DFT results

Compound & Space group & System & Method & Remark & Mean electron effective mass [m_e] & measured \\
\hline
Ge4SSe3 & P2_1 & - & GLLB-SC & - & 0.27 & - \\
InAl4P5 & R3m & -3% [0001] uniaxial strain, lateral dimensions fixed & PBEsol & - & 0.34 & - \\
lutetium scandate (LuScO3) & P3m1 & - & PBE & - & 1.04 & - \\
SbBN2 & P-3m1 & - & LDA & doubtful & 0.74 & - \\
KScHf2O6 & Pmm2 & - & PBEsol & - & 0.70 & - \\
CdZnCl4 & I-4 & biaxial ε∥ = -1%, (100) plane & PBEsol & - & 0.45 & - \\
TiSi6C7 & R3m & - & rSCAN & - & 0.98 & - \\
Mo4SSe5Te2 & P3m1 & biaxial ε∥ = +1.6%, (0001) plane & PBE+D3(BJ) & doubtful: the gap is so narrow that the bands may be inverted & 0.76 & - \\
SnSi4Ge5 & I-4 & -0.5% strain applied along the [001] axis & r2SCAN & doubtful & 0.27 & - \\
boron nitride (BN) & Fmm2 & - & LDA (VWN) & - & 0.47 & - \\
Zn2Cd4SeTe5 & Pmm2 & - & PBEsol & - & 0.06 & - \\
cesium magnesium fluoride (CsMgF3) & Pm-3m & in the RbMgF3 lattice & LDA & - & 0.42 & - \\
rock-salt sodium bromide & - & under 3 GPa & r2SCAN & - & 0.32 & - \\
W3S5Te & - & nanosheet & PBEsol & - & 0.59 & - \\
Mg2ZnO3 & P-3m1 & +0.8% uniaxial strain along [1-100] & r2SCAN & - & 0.34 & - \\
GeSi2N4 & P21/m & +1.5% shear strain between [010] and [100] & PBE & - & 0.42 & - \\
ScGe2SbS5 & P3m1 & - & PBE & doubtful & 0.77 & - \\
vanadium(II) fluoride (VF2) & P4_2/mnm & - & PBE+U & - & 0.54 & - \\
cadmium(II) sulfide (CdS) & P6_3mc & - & GLLB-SC & - & 0.17 & CdS (phase not stated): electron mass = 0.2 m_e (isotropic) \\
CaCd2P2 & P-3m1 & biaxial ε∥ = +2%, (0001) plane & PBE+D3 & - & 0.16 & - \\
Cs2Sn2Cl3Br3 & P4mm & +1.6% biaxial strain in the (110) plane & LDA & - & 0.36 & - \\
ScGa2AlN4 & Cm & - & PBE & - & 0.25 & - \\
InB3N4 & Imm2 & at 3 GPa & rev-vdW-DF2 & doubtful & 0.86 & - \\
In2SeS & R3m & - & LDA & doubtful: the gap is so narrow that the bands may be inverted & 0.07 & - \\